At the r²SCAN+rVV10 level, intralayer interstitial B in free-standing monolayer MoSe2 (2H phase) shows a stable charge state at midgap Fermi level of 0.00 e.

At the transition-state theory on ωB97M-V//r²SCAN+rVV10 level, the reaction [C4H9S]* + TiCl4 → Cl* + [C4H9S]TiCl3 at a full inhibitor layer of butanethiol (bound by BuSH + OH* → C4H9S* + H2O; 2.7 per nm²) on amorphous TiO2 with 4.1 OH per nm² (1.46 nm² cell, gas at 10 Pa) (remark: not checked against measurements; in the adsorbed product the ligand only bridges to the surface; no saddle was found; one patch of a glass that a learned potential made; the products lie above the transition state; with estimated vibrations) shows a lg(r_net / s⁻¹) per site, competing pathways excluded, T = 150 °C of -5.3, a lg(r_net / s⁻¹) per site, competing pathways excluded, T = 250 °C of -0.5 and a lg(r_net / s⁻¹) per site, competing pathways excluded, T = 350 °C of 2.6.